crystal; symmetry; case; method; remark; result
wurtzite ZnS; P63mc; strained +6.75% in shear between [1-100] and [0001]; HSE; -; lowest zone-center optical phonon frequency (negative if imaginary) 72.47 1/cm
Zn2HgMgTe4; P3m1; -; r²SCAN; -; lowest zone-center optical phonon frequency (negative if imaginary) 23.44 1/cm
Pb3Sn3Si2; P3m1; -; HSE; -; lowest zone-center optical phonon frequency (negative if imaginary) 21.85 1/cm
In2K3Br5; I4/mmm; -; r²SCAN; -; lowest zone-center optical phonon frequency (negative if imaginary) 11.79 1/cm
LaAlSi; P-6m2; on the lattice of LaAlGe; r²SCAN; -; lowest zone-center optical phonon frequency (negative if imaginary) 92.22 1/cm
Ti2ZrS4Se2; P3m1; -; rVV10; -; lowest zone-center optical phonon frequency (negative if imaginary) 24.84 1/cm
B4P3Sb; Amm2; -; r²SCAN; -; "lowest zone-center optical phonon frequency (negative if imaginary) 139.9 1/cm; κl,avg (300 K) 157.4 W/mK; orientation-averaged phonon thermal conductivity at 300 K for isotopically pure material 178.0 W/mK"
NbBiBa2O6; C2/m; -; r²SCAN+D3(BJ)-ATM; -; "lowest zone-center optical phonon frequency (negative if imaginary) 57.51 1/cm; orientationally averaged electronic relative permittivity εr,∞ 5.471; n_avg (long-wavelength limit, mean over directions) 2.339"
chalcopyrite CuInS2; I-42d; +1% biaxial strain in the (001) plane; PET-MAD-S 1.6 (machine-learned potential); -; lowest zone-center optical phonon frequency (negative if imaginary) 63.92 1/cm
N; P63/mmc; uniaxial [11-20] strain of +4.5%, laterally clamped; DFT-LDA; -; lowest zone-center optical phonon frequency (negative if imaginary) -66.75 1/cm
GaIn2AsSb2; P-4m2; -; r²SCAN; -; lowest zone-center optical phonon frequency (negative if imaginary) 34.53 1/cm
CrB-type TaB; -; ε_biax = +0.8% in the (001) plane; GGA-PBEsol; -; lowest zone-center optical phonon frequency (negative if imaginary) 165.9 1/cm
Ge4Se3S; Cm; -; PET-OMat-S (machine-learned potential); -; lowest zone-center optical phonon frequency (negative if imaginary) 33.83 1/cm
GaCu4Sc; F-43m; -; r²SCAN; -; lowest zone-center optical phonon frequency (negative if imaginary) 87.27 1/cm
Ga2CuAuTe4; I-42m; -; optB88-vdW; doubtful: the pseudopotential, basis or grid may have caused an error; lowest zone-center optical phonon frequency (negative if imaginary) 33.98 1/cm
GaNaO2; I-42d; -; DFT-LDA; -; lowest zone-center optical phonon frequency (negative if imaginary) 144.7 1/cm